DFT results

* interstitial Nb solute atom in hydrogenated amorphous silicon carbonitride SiCN:H (39% H), charge state +1, ground-state site in each structural model, averaged over models: r2SCAN meta-GGA (remark: this method missed its lab check; the glass is a bond-switching model) shortest Nb–X distance (X = any atom) 1.83 Å